Computed values

- monoclinic Ni2 Pt1 Rh2 Ru1 (C2/m, No. 12): PBEsol density 13.39 g/cm³, mean distance to the nearest neighbour 2.587 Å, lattice constant a 4.581 Å, lattice constant b 7.870 Å, lattice constant c 4.522 Å, β of the conventional cell 109.5 °
- monoclinic Co1 Ge4 Ni6 Pd1 Si4 (Cm, No. 8): PBE density 7.195 g/cm³, mean distance to the nearest neighbour 2.337 Å, lattice constant a 10.84 Å, lattice constant b 6.675 Å, lattice constant c 7.979 Å, β of the conventional cell 132.6 °
- monoclinic As3 Ga5 In1 P3 (Cm, No. 8): PBEsol density 4.869 g/cm³, mean distance to the nearest neighbour 2.401 Å, lattice constant a 14.73 Å, lattice constant b 3.965 Å, lattice constant c 9.484 Å, β of the conventional cell 106.0 °
- tetragonal ordered HfSn0.25Ge0.25Si0.5O4 (P-4m2, No. 115): PBEsol density 7.287 g/cm³, mean distance to the nearest neighbour 1.797 Å, lattice constant a 6.665 Å, lattice constant c 6.246 Å, mean distance from Sn to its 4 nearest neighbours 1.909 Å, mean distance from Ge to its 4 nearest neighbours 1.746 Å
- orthorhombic ordered In0.25Ga0.25Al0.5P0.75As0.25 (Pmm2, No. 25): PBE density 3.699 g/cm³, mean distance to the nearest neighbour 2.416 Å, lattice constant a 4.008 Å, lattice constant b 8.030 Å, lattice constant c 5.669 Å, mean distance from Ga to its 4 nearest neighbours 2.434 Å
- tetragonal ordered Zr0.75Ti0.25O2 (I-42m, No. 121): PBEsol density 5.694 g/cm³, mean distance to the nearest neighbour 1.980 Å, lattice constant a 5.025 Å, lattice constant c 10.38 Å, mean distance from Zr to its 4 nearest neighbours 2.098 Å, mean distance from Ti to its 4 nearest neighbours 1.854 Å
- rhombohedral Ag3 Pd1 Zn4 (R-3m, No. 166): PBEsol density 9.582 g/cm³, mean distance to the nearest neighbour 2.706 Å, lattice constant a 5.665 Å, lattice constant c 12.94 Å, mean distance from Ag to its 12 nearest neighbours 2.769 Å, mean distance from Pd to its 12 nearest neighbours 2.769 Å
- AlGa2N3 (Cmc21): PBE density 5.071 g/cm³, mean distance to the nearest neighbour 1.922 Å, lattice constant a 9.561 Å, lattice constant b 5.517 Å, lattice constant c 5.176 Å, mean distance from Al to its 4 nearest neighbours 1.902 Å
- AlIn3Ga4Sb8 (Cm): PBEsol density 5.454 g/cm³, mean distance to the nearest neighbour 2.684 Å, lattice constant a 14.59 Å, lattice constant b 8.844 Å, lattice constant c 10.58 Å, β of the conventional cell 133.6 °
- Ce2SnSiO8 (I-4m2): PBE density 5.374 g/cm³, mean distance to the nearest neighbour 1.891 Å, lattice constant a 7.176 Å, lattice constant c 6.661 Å, mean distance from Si to its 4 nearest neighbours 1.663 Å, mean distance from Sn to its 4 nearest neighbours 1.951 Å
- orthorhombic Al1 Ga1 Hf1 Sc1 (Imma, No. 74): PBE density 7.044 g/cm³, mean distance to the nearest neighbour 2.955 Å, lattice constant a 6.129 Å, lattice constant b 8.039 Å, lattice constant c 6.127 Å, mean distance from Sc to its 12 nearest neighbours 2.991 Å
- monoclinic Cd1 Hf1 Sb4 Sr1 Zn3 (Pm, No. 6): PBEsol density 7.353 g/cm³, mean distance to the nearest neighbour 2.777 Å, lattice constant a 6.930 Å, lattice constant b 4.920 Å, lattice constant c 7.033 Å, β of the conventional cell 91.22 °